Computed values

DFT (r2SCAN) predicts that Ta_Ti-doped TiO2 anatase (I41/amd) at 6.25% Ti-site occupancy (1.8×10^21 cm^-3) (periodic array of neutral dopants, at the undoped r2SCAN lattice, no spin-orbit coupling) (remark: the same calculation in HSE06 missed its lab check) has a rigid-band conductivity effective mass of the pure host at the same free-electron density of 1.11 m_0 and an unscreened Drude plasma frequency of the pure host with equivalent rigid-band electron doping of 1.51 eV.
r2SCAN on r2SCAN+rVV10 geometries predicts that 2H-WSe2 (space group P63/mmc) with Br replacing 2.08% of the Se atoms (6.7×10²⁰ cm⁻³) (bulk layered crystal, periodic array of neutral dopants, at the undoped r2SCAN+rVV10 lattice, no spin-orbit coupling) (remark: the same calculation in HSE06 missed its lab check) has a rigid-band conductivity effective mass of the pure host at the same free-electron density of 0.572 m_0 and an unscreened Drude plasma frequency of the pure host with equivalent rigid-band electron doping of 1.27 eV.
HSE06 on r2SCAN geometries gives crystalline Si3Ge (P-4m2) with 3.8×10²⁰ cm⁻³ of B impurities at 1.04% Si-site occupancy (ordered alloy, periodic array of neutral dopants, site beside 4 Si, at the undoped r2SCAN lattice, site symmetry -42m, no spin-orbit coupling) (remark: this method missed its lab check; another form is close in energy, and other methods may prefer it) a plasma effective mass of holes (undoped host, rigid bands, same carrier density) of 0.331 m_0 and an unscreened ħω_p (undoped host, rigid bands, same hole concentration) of 1.25 eV.